Simulation summary

Formula  Symmetry  Case  Method  Remark  Result
Sn interstitial in a-Ti<sub>47</sub>N<sub>33</sub>O<sub>20</sub>  -  inserted into the largest voids, then relaxed, average over sites  RPBE on r2SCAN geometries  the same calculation in r2SCAN missed its lab check; a learned potential made the glass; some hops end in hardly any well; other atoms move most in some hops; single hops understate the barrier to diffusion  barrier of the easiest single hop 2.17 eV; solution energy at the easiest hop's saddle (against bulk Sn) 4.30 eV
zinc-blende InP  F-43m  O on P's site next to Si on In's site, in its lowest form at each charge  r2SCAN  -  relaxation volume (charge +2, Fermi level at the valence band top) -12.2 Å³; relaxation volume (charge +2, Fermi level at the conduction band bottom) 15.2 Å³; slope of the formation energy with tensile biaxial strain in the (001) plane (charge +2, Fermi level at the valence band top, minimum over orientations) 16 meV/%; slope of the formation energy with tensile biaxial strain in the (001) plane (charge +2, Fermi level at the valence band top, maximum over orientations) 109 meV/%; slope of the formation energy with tensile strain under uniaxial stress along [110] (charge +2, Fermi level at the valence band top, minimum over orientations) -9 meV/%; slope of the formation energy with tensile strain under uniaxial stress along [110] (charge +2, Fermi level at the valence band top, maximum over orientations) 87 meV/%
CH<sub>3</sub>CH<sub>2</sub>CH<sub>2</sub>CH<sub>3</sub>(ads) → CH<sub>3</sub>CH<sub>2</sub>CH<sub>2</sub>CH<sub>2</sub>(ads) + H(ads) on RuAl(110) with mixed Al/Ru termination  -  -  optB88-vdW//rev-vdW-DF2  not checked against measurements  reaction energy (each species adsorbed separately) 0.07 eV
MoO<sub>2</sub>I(a) → MoO<sub>2</sub>(a) + I(a) on the Si-terminated (110) face of Mo<sub>5</sub>Si<sub>3</sub>  -  -  harmonic transition-state theory on RPBE//rev-vdW-DF2  an earlier saddle may be higher; no saddle, and the path may rise further  log10 of the forward rate constant in s⁻¹ (200 °C) 12.2; log10 of the forward rate constant in s⁻¹ (300 °C) 12.4; log10 of the forward rate constant in s⁻¹ (400 °C) 12.5; log10 of the backward rate constant in s⁻¹ (300 °C, per site at unit coverages) 9.7
amorphous ternary oxide containing indium and zinc in a mole ratio of 5 to 1  -  In atom (bonded to 5 O; 3.41 Å from the defect) at interstitial H (charge -1; as H on metal; nearest metals Zn at 1.8 Å, In at 2.0 Å, In at 3.3 Å, In at 3.3 Å and In at 3.4 Å)  r2SCAN  not checked against measurements; a learned potential made the glass; usually not the lowest form at this charge; without the cell's charged background, about 0.2 eV higher per unit of positive charge; with the core hole its sign may differ  initial-state In 1s binding-energy shift (relative to its element's mean in the defect-free film) 0.38 eV; initial-state In 1s binding-energy shift (relative to the same atom without the defect) -0.05 eV
aqueous Al(OH)2(H2O)-PH2  -  before any attack on the bond shown by the dash  ωB97M-V/SMD//B3LYP-D4  -  Al-P Wiberg bond order (bond to the leaving group) 0.81; intrinsic atomic orbital charge on the central Al 1.37 e; intrinsic atomic orbital charge on the leaving P -0.38 e; HOMO energy -8.719 eV; LUMO energy (may be a diffuse state) 0.568 eV
A-lanthana  -  germanium replacing lanthanum (GeLa), net magnetization 0 μB (q = -1), 1 μB (q = -2)  HISS  one charge is never the lowest (negative U); from an extrapolated curve; such values missed their lab check  relaxation energy (charge -2, from the geometry of charge -1) 2.11 eV
amorphous In-Ga-Zn-O (In:Ga:Zn = 3:2:1)  -  Ga atom (bonded to 4 O; 3.33 Å from the defect) at an O vacancy (charge 0; the missing O was bonded to 1 In and 2 Ga; nearest metals Ga at 1.5 Å, Ga at 1.7 Å, In at 2.7 Å, Ga at 3.3 Å and Zn at 3.6 Å)  LAK on r2SCAN geometries  such values missed their lab check; a learned potential made the glass  quadrupole coupling C_Q of ⁷¹Ga -9.6 MHz
amorphous SiO<sub>2</sub> capped with amorphous HfO<sub>2</sub>  -  O atom (bonded to 2 Si at 1.69 to 1.71 Å and 1 Hf at 2.40 Å; 3.3 Å from the defect's centre; 1.5 Å into the amorphous SiO2 from the interface) at interstitial O (charge -2; 1.4 Å into the amorphous SiO2 from the interface) in a stack  PBEsol ΔSCF on HSE06 geometries  atoms' shifts narrowly missed their lab check; one small model of the interface; includes a wider rearrangement of the stack; includes this model's interface dipole  core-level O 1s binding-energy shift (relative to the mean line inside the amorphous HfO2 without the defect) 1.70 eV; initial-state part of the O 1s shift (relative to the mean line inside the amorphous HfO2 without the defect) 0.66 eV; final-state (screening) part of the O 1s shift (relative to the mean line inside the amorphous HfO2 without the defect) 1.04 eV
a-SiO<sub>2</sub> surface at a coverage of 4.1 OH/nm²  -  band of the torsion of OH bonded to Si (one mode per cell) at the reacting site before the step O-H* + Si(nPr)(OMe)3 → O-Si(OMe)3* + C3H8, slab model with a cell area of 1.5 nm²  r2SCAN+rVV10  such values missed their lab check in r2SCAN+rVV10; one small patch, and a learned potential made the glass; less sure, as it couples to atoms that were held  harmonic wavenumber 504 cm-1; harmonic wavenumber with D in place of H 365 cm-1
HF<sub>2</sub>⁻-induced splitting of SiF<sub>3</sub>-OSiH<sub>3</sub> (SiO<sub>2</sub> model cluster) at its Si–O bond under aqueous conditions  -  1 further explicit water, etchant at 1 M, a competing associative pathway, the lowest found being a different one  LC-ωPBE-D3(BJ)/SMD//B3LYP-D4  this method missed its lab check; rough, as a constrained structure stands in for a saddle; with so few waters the barrier may be far off  Gibbs energy barrier at 25 °C (largest rise from the reactants or any minimum reached first) 33.8 kJ/mol
AlH(CH<sub>3</sub>)<sub>2</sub>* → Al(CH<sub>3</sub>)<sub>2</sub>* + H* on Al/Ni-terminated NiAl(110) with 1.2 iPr-amd per nm²  -  1.64 nm² cell, iPr-amd: N,N'-diisopropylacetamidinate  RPBE//rev-vdW-DF2  -  activation barrier from the adsorbed reactant 0.09 eV; reverse activation barrier from the separately adsorbed products 0.21 eV; energy of the transition state relative to the gas-phase reactant -0.53 eV
second transition state for Si–N bond breaking in SiCN wet etching by aqueous HF with H<sub>3</sub>O⁺ (cluster model Si(NH<sub>2</sub>)<sub>3</sub>-N(CH<sub>3</sub>)SiH<sub>3</sub>)  -  3 further explicit waters, etchant at 1 mol/L, its parts already together, associative path; at this point: 2 H transfers  ωB97M-V/SMD//B3LYP-D4  -  Si-N Wiberg bond order (bond to the leaving group) 0.76; intrinsic atomic orbital charge on the central Si 1.73 e; intrinsic atomic orbital charge on the leaving N -1.02 e
monoclinic HfO2  P21/c  Tc on Hf's site, charge +2, spin 1/2, about C1 symmetry, nucleus: O with 1 Tc at 1.99 Å and 3 Hf at 2.21 to 2.33 Å, 1.99 Å from the atom with the most spin  PBEsol on HSE06 geometries  -  isotropic ¹⁷O hyperfine coupling a -0.38 MHz; axial ¹⁷O hyperfine coupling b (A∥ = a + 2b) -5.75 MHz; quadrupole coupling eQVzz/h of ¹⁷O -4.30 MHz; net spin on the atom (in its Voronoi cell) 0.030 electrons
copper (Cu)  Fm-3m  cleavage fracture on a (111) plane decorated with Ru_Cu substitutional defects, Ru coverage 9.04 atoms nm⁻² or 1 per 2 primitive 1×1 cells, no net cell charge, cleavage through a 2.06 Å interlayer gap, Ru on the relaxed free surface after separation  r2SCAN  -  Bader charge of Ru -0.17 e; shortest Ru-Cu distance 2.527 Å; height of Ru above the outermost host atom -0.03 Å
HfZrO4  Pc  W on Hf's site next to interstitial H, net spin 2 μB at charge -1 and 1 μB at charge -2, in a metastable form at charge -2  DD-r2SCAN  such values missed their lab check  relaxation energy (charge -1, from the geometry of charge -2) 1.28 eV; Huang Rhys factor (charge -1, from the geometry of charge -2) 56; effective phonon energy (charge -1, along the -1/-2 configuration coordinate) 19 meV; relaxation energy (charge -2, from the geometry of charge -1) 1.13 eV; Huang Rhys factor (charge -2, from the geometry of charge -1) 46; effective phonon energy (charge -2, along the -1/-2 configuration coordinate) 20 meV
Ga<sub>2</sub>O<sub>3</sub> (amorphous)  -  O atom (bonded to 3 Ga; 3.11 Å from the defect) at interstitial H (charge -1; as a hydroxyl; nearest metals Ga at 2.5 Å, Ga at 2.5 Å, Ga at 2.8 Å, Ga at 2.9 Å and Ga at 3.1 Å)  r2SCAN  not checked against measurements; a learned potential made the glass; metals trap two of the electrons; without the cell's charged background, about 0.2 eV higher per unit of positive charge; with the core hole its sign may differ  initial-state O 1s binding-energy shift (relative to its element's mean in the defect-free film) -0.55 eV; initial-state O 1s binding-energy shift (relative to the same atom without the defect) -0.17 eV
initially clean asymmetric-dimer Si(100)-p(2×2) with Cl added to a coverage of 10.2 × 10¹⁴ atoms/cm²  -  recoil ejection of Cl from the surface, Cl knocked outward at 0° to the surface normal, no atom higher, 1 Cl-Si bond to the substrate, 1.18 nm² supercell at 0 K  r2SCAN molecular dynamics  this method missed its lab check on differences between elements' cohesive energies; may be off, as the trajectory didn't conserve energy well; from the kinematics of one elastic head-on hit from behind, so not a sputtering threshold  minimum He ion energy to give the threshold recoil 10.1 eV; minimum Ne ion energy to give the threshold recoil 3.97 eV; minimum Ar ion energy to give the threshold recoil 3.68 eV; minimum Kr ion energy to give the threshold recoil 4.39 eV; minimum Xe ion energy to give the threshold recoil 5.48 eV; minimum electron energy to give the threshold recoil 56.2 keV
Al_Sn in free-standing monolayer SnO  -  -  dielectric-dependent range-separated hybrid r2SCAN  the same atoms are lower as another defect; such values missed their lab check  transition level above valence band (0/-1) 3.69 eV; transition level below conduction band (0/-1) 1.93 eV; transition level relative to the vacuum level (0/-1) -3.36 eV
wurtzite GaN  P63mc  As on N's site next to interstitial N, net spin 0 μB at charge +3 and 1 μB at charge +2  DD-r2SCAN  it has rearranged away from the named sites; one charge is never the lowest (negative U); one vibration describes it poorly; from an extrapolated curve; such values missed their lab check  Huang Rhys factor (charge +2, from the geometry of charge +3) 110
aluminum nitride (AlN)  -  palladium replacing aluminum (PdAl), charge -1, spin 1, about Cs symmetry, nucleus: N with 4 Al at 1.90 to 1.91 Å, 3.04 Å from the atom with the most spin  PBEsol on HSE06 geometries  -  isotropic ¹⁴N hyperfine coupling a 4.80 MHz; axial ¹⁴N hyperfine coupling b (A∥ = a + 2b) 0.86 MHz; quadrupole coupling eQVzz/h of ¹⁴N 0.16 MHz; net spin on the atom (in its Voronoi cell) 0.038 electrons
platinum silicide (PtSi)  Pnma  cleavage along the (101) plane, MnP prototype, lattice parameters b < a < c, cut across a 0.78 Å interplanar gap, each side ending in Si  r2SCAN  not checked against measurements; in r2SCAN the structure is unstable, or nearly so, even before it's strained  relaxed work of separation (both faces together, in the 1×1 cell) 2.77 J/m²; rigid work of separation (both faces together, unrelaxed) 3.26 J/m²; peak traction (in rigid separation) 27.8 GPa; opening at the peak traction 0.55 Å; rigid work of separation per broken bond 0.50 eV
titanium monocarbide (TiC)  Fm-3m  rhodium diffusion via vacancies, substitutional on the Ti site, paired with V_Ti  RPBE on r2SCAN geometries  the same calculation in r2SCAN missed its lab check; an upper bound; a lower path may be missing  activation energy of diffusion at a fixed vacancy concentration 4.35 eV
clean amorphous Al<sub>2</sub>O<sub>3</sub> surface  -  etch step ClF3(g) → ClF2 (on 1 Al and 1 O) + F (on 1 Al) (ClF3 breaking its Cl-F bond), lateral cell size: 1.11 nm²  r2SCAN+rVV10  one patch of a glass that a learned potential made  highest occupied level of the slab (before the step, relative to vacuum) -7.20 eV; lowest unoccupied level of the slab (before the step, relative to vacuum) -2.90 eV
pristine Cu<sub>2</sub>O (111) facet  -  surface O atom (bonded to 2 Cu, and to Si of the adsorbate; level with the adsorbate-free surface's top heavy atom) beside reacted SiH2(NEt2)2 (split into C8H21N2Si (on Cu and O) and H (on Cu)), adsorbed at a surface density of 0.81 × 10¹⁴ per cm²  r2SCAN ΔSCF on r2SCAN+rVV10 geometries  its lab check passed, but had no case like this; another termination may be more stable; the surface is metastable, as it has a lower form; includes a rearrangement of the slab; other products may be lower  core-level O 1s binding energy (from the vacuum level of the adsorbate-free surface, calibrated to one measured line) 536.32 eV; core-level O 1s binding-energy shift (relative to the substrate's own line) 0.59 eV; initial-state part of the O 1s shift (relative to the substrate's own line) -0.28 eV; final-state (screening) part of the O 1s shift (relative to the substrate's own line) 0.87 eV
magnesia (MgO)  -  gallium–hydrogen complex (Ga<sub>Mg</sub>–H<sub>i</sub>), charge 0, atom: O with 5 Mg at 1.92 to 2.18 Å, 2.0 Å from the defect  PBEsol ΔSCF on r2SCAN geometries  such values missed their lab check  core-level O 1s binding-energy shift (relative to the perfect crystal) -0.97 eV
near-interface Si vacancy in Si<sub>3</sub>N<sub>4</sub>/Si(001)  -  Si side of interface 1, 9.3 Å in, site bound to 4 Si  HSE06  one site in one model; a nearby site is lower; a lower state of another sort isn't counted; the defect moves or rebonds away from this site; this method missed its lab check; includes rebonding  vertical level above valence band of Si (charge 0 to -1) 0.96 eV; relaxation energy after the vertical transition (charge 0 to -1) 0.38 eV; vertical level above valence band of Si (charge -1 to 0) 0.42 eV; relaxation energy after the vertical transition (charge -1 to 0) 0.16 eV; mass-weighted displacement ΔQ between the charge states (0/-1) 9.6 amu^½ Å
short-circuited Co(0001)/wurtzite ZnO(0001)/Co(0001) capacitor  -  8 cation planes thick, hcp Co strained to fit the film, abrupt single-domain model  PBEsol on r2SCAN+rVV10 geometries  the same calculation in r2SCAN+rVV10 missed its lab check; an electrode reconstructed; carriers spilled into the film in r2SCAN+rVV10, so barriers and fields reflect a pinned band edge, not the interface; includes any change in the interface's bonding  change in the electron barrier on polarization switching (pointing away from the electrode minus toward it) -0.72 eV
ordered Mg<sub>0.25</sub>Zn<sub>0.75</sub>Se  P-43m  interstitial silicon atom (Si<sub>i</sub>), ordered alloy, under the most favorable growth conditions for the defect, Δμ_Si = 0 eV relative to the elemental phase  r2SCAN with HSE06 band edges  a lower state may be missing; an unsure finite-size correction; not checked against measurements  formation energy with Fermi level at valence band top (charge +3) 0.84 eV
substitutional Nb on the Si site 0.5 Å below the Si/Ti-terminated C54-TiSi<sub>2</sub>(131) surface  -  cell edges a₀ < b₀ < c₀  rev-vdW-DF2  -  height of Nb above the clean surface's top atoms -0.43 Å; displacement of Nb from the lattice site 0.37 Å; distance from Nb to the nearest Si 2.53 Å; distance from Nb to the nearest Ti 2.66 Å; Bader charge of Nb 0.45 e; largest displacement of a host atom 0.34 Å
a bilayer of GaSe-type In2SeTe (Se-In-In-Te from the bottom) on GaSe-type In2SeTe (Te-In-In-Se from the bottom) with its upper layer shifted 1/6 of the cell's long diagonal from AbbA AbbA stacking  -  sites lettered from the bottom, anions in capitals, AbbA BccB is at 1/3  r2SCAN+rVV10  not checked against measurements  energy relative to AbbA BccB stacking 69.93 meV per unit cell; interlayer spacing between the facing atomic planes 3.553 Å; electrostatic potential step (vacuum above minus below) 4.5 mV
pristine Ir(111)  -  C atom (bonded to 3 H and N; one of 8 alike) of intact adsorbed Ti(NMe2)4, adsorbed at a surface density of 0.98 × 10¹⁴ per cm²  RPBE ΔSCF on r2SCAN+rVV10 geometries  not checked against measurements  core-level C 1s binding-energy shift (relative to C bonded to 3 H and N in gaseous Ti(NMe2)4, a mean over 8 such atoms, after adding the adsorbate-free surface's work function) -0.20 eV